First-principles data

Formula, Symmetry, System, Method, Remark, Result
monoclinic intermetallic Nb6Cr, C2/m, +3% biaxial strain parallel to (010), r²SCAN, -, "density of states N(E) averaged over approximately EF ± 0.2 eV 1.154 states/eV per atom; energy difference ΔE with respect to the unstrained lattice 18.17 meV atom⁻¹; average in-plane normal stress (+ tensile, − compressive) 5.997 GPa"
trigonal BaHgCu2P2 (barium mercury copper phosphide), P-3m1, -, HSE06, -, density of states N(E) averaged over approximately EF ± 0.2 eV 0.106 states/eV per atom
Sr2In, P-62m, -, r2SCAN+SOC, doubtful, density of states N(E) averaged over approximately EF ± 0.2 eV 0.776 states/eV per atom
Mo2PtS6, C2/m, at 6 GPa, optB88-vdW, -, density of states N(E) averaged over approximately EF ± 0.2 eV 0.301 states/eV per atom